At the RPBE level, the hop of a single W impurity into an adjacent Au vacancy in cubic gold (Au) (space group Fm-3m) (migration path of 2.92 Å, initial-to-final site vector (0, 0.5, 0.5) in crystal coordinates) (remark: not checked against measurements; sensitive to the k-points; not relaxed in its magnetic state; may depend on the cell's size) shows a migration barrier of 1.15 eV.